DFT results

Calculations on a Zn atom (bonded to 4 O; 2.45 Å from the defect) at an O vacancy holding one H (charge -1; as H on metal; the missing O was bonded to 2 In and 1 Zn; nearest metals In at 2.1 Å, In at 2.1 Å, Zn at 2.2 Å, Zn at 2.7 Å and Zn at 3.6 Å) in a-InGaZnO₄ at a low density of 4.75 g/cm³ with DFT (r2SCAN) (remark: such values missed their lab check; a learned potential made the glass; metals trap two of the electrons, and in HSE06 such forms are almost never as stable as charge +1) yield a ⁶⁷Zn NMR quadrupolar coupling parameter C_Q of 30.0 MHz and an electric field gradient asymmetry parameter of 0.55.